Computed values

Within HSE06 on r2SCAN geometries, an O atom (bonded to 1 In and 2 Ga; 3.78 Å from the defect) at interstitial H (charge -1; as H on metal; nearest metals Zn at 1.7 Å, In at 1.8 Å, Zn at 2.8 Å, In at 2.8 Å and Ga at 2.9 Å) in amorphous InGaZnO4 (remark: such values missed their lab check; a learned potential made the glass; usually not the lowest form at this charge) is found to have a ¹⁷O C_Q of 4.76 MHz.